Simulation summary

- YSc2Sb3 (I4/mmm): DFT (PBEsol) elastic stiffness coefficient c33 168.9 GPa, elastic stiffness coefficient c44 23.05 GPa, Poisson's ratio (Hill) 0.272, polycrystalline longitudinal elastic wave velocity v_l 4.524 km/s, shear sound speed (polycrystalline) 2.533 km/s, Debye temperature from elastic constants 283.7 K
- hexagonal Sr6ZnBi2 intermetallic (P-62m): r2SCAN meta-GGA elastic stiffness coefficient c33 38.52 GPa, elastic stiffness coefficient c44 19.91 GPa, Poisson's ratio (Hill) 0.240, polycrystalline longitudinal elastic wave velocity v_l 3.100 km/s, shear sound speed (polycrystalline) 1.812 km/s, Debye temperature from elastic constants 176.7 K
- trigonal Pt7Zn2 intermetallic (P-31m): HSE06 hybrid DFT elastic stiffness coefficient c33 353.9 GPa, elastic stiffness coefficient c44 56.14 GPa, maximum phonon frequency at Γ (simulation cell) 204.9 1/cm, Poisson's ratio (Hill) 0.359, polycrystalline longitudinal elastic wave velocity v_l 4.247 km/s, shear sound speed (polycrystalline) 1.989 km/s
- tetragonal sodium indium gallium sulfide (Na2InGaS4) (I-4): DFT (PBEsol) elastic stiffness coefficient c33 26.99 GPa, elastic stiffness coefficient c44 18.59 GPa, maximum phonon frequency at Γ (simulation cell) 351.6 1/cm, Poisson's ratio (Hill) 0.355, polycrystalline longitudinal elastic wave velocity v_l 3.871 km/s, shear sound speed (polycrystalline) 1.835 km/s
- tetragonal zirconium platinum silicide (Zr4PtSi) (P4/mcc): DFT (PBEsol) elastic stiffness coefficient c33 232.1 GPa, elastic stiffness coefficient c44 52.93 GPa, Poisson's ratio (Hill) 0.342, polycrystalline longitudinal elastic wave velocity v_l 4.977 km/s, shear sound speed (polycrystalline) 2.442 km/s, Debye temperature from elastic constants 304.0 K
- hexagonal Zr4C2SbS (P-6m2): DFT (PBEsol) elastic stiffness coefficient c33 283.9 GPa, elastic stiffness coefficient c44 125.1 GPa, Poisson's ratio (Hill) 0.268, polycrystalline longitudinal elastic wave velocity v_l 6.356 km/s, shear sound speed (polycrystalline) 3.581 km/s, Debye temperature from elastic constants 468.2 K
- tetragonal RuPt4Pd intermetallic (P4/mmm): DFT (PBEsol) elastic stiffness coefficient c33 379.1 GPa, elastic stiffness coefficient c44 112.3 GPa, Poisson's ratio (Hill) 0.335, polycrystalline longitudinal elastic wave velocity v_l 4.747 km/s, shear sound speed (polycrystalline) 2.365 km/s, Debye temperature from elastic constants 323.1 K
- tetragonal Hf3ZrRh2 intermetallic (P4/mmm): DFT (PBEsol) elastic stiffness coefficient c33 192.9 GPa, elastic stiffness coefficient c44 66.36 GPa, Poisson's ratio (Hill) 0.335, polycrystalline longitudinal elastic wave velocity v_l 4.228 km/s, shear sound speed (polycrystalline) 2.108 km/s, Debye temperature from elastic constants 266.7 K
- tetragonal barium ruthenium phosphide (BaRuP) (P4/nmm): DFT (PBEsol) elastic stiffness coefficient c33 32.25 GPa, elastic stiffness coefficient c44 5.06 GPa, Poisson's ratio (Hill) 0.257
- hexagonal tantalum niobium vanadium nitride (TaNb2VN4) (P-6m2): DFT (PBEsol) elastic stiffness coefficient c33 837.1 GPa, elastic stiffness coefficient c44 237.5 GPa, Poisson's ratio (Hill) 0.220, polycrystalline longitudinal elastic wave velocity v_l 8.231 km/s, shear sound speed (polycrystalline) 4.929 km/s, Debye temperature from elastic constants 750.6 K
- tetragonal RhNi4Cu15 intermetallic (P4/mmm): DFT (PBEsol) elastic stiffness coefficient c33 223.3 GPa, elastic stiffness coefficient c44 95.37 GPa, Poisson's ratio (Hill) 0.359
- tetragonal ScAsTe (P4/nmm): DFT (PBEsol) elastic stiffness coefficient c33 120.7 GPa, elastic stiffness coefficient c44 35.09 GPa, Poisson's ratio (Hill) 0.268, polycrystalline longitudinal elastic wave velocity v_l 4.652 km/s, shear sound speed (polycrystalline) 2.620 km/s, Debye temperature from elastic constants 312.8 K